| compound | symmetry | system | theory | result |
|---|---|---|---|---|
| B2 AgCd | - | pressurized to 3 GPa | DFT-PBEsol | density of states within about 0.2 eV of the Fermi energy 0.244 states/eV per atom; ⟨v_F⟩ 14.71 10⁵ m/s; Drude plasma energy ħω_p averaged over directions 9.313 eV; (ρλ)_avg over directions 8.809 10⁻¹⁶ Ω m² |
| tetragonal Cu₂MoRu | P4/mmm, No. 123 | - | DFT (LDA) | density of states within about 0.2 eV of the Fermi energy 0.692 states/eV per atom; ⟨v_F⟩ 3.686 10⁵ m/s |
| Heusler TiCu₂Al | - | - | DFT (LDA) | density of states within about 0.2 eV of the Fermi energy 0.419 states/eV per atom; ⟨v_F⟩ 4.965 10⁵ m/s |
| TaSiC2 | P3m1 | - | LAK | density of states within about 0.2 eV of the Fermi energy 0.451 states/eV per atom; ⟨v_F⟩ 3.323 10⁵ m/s |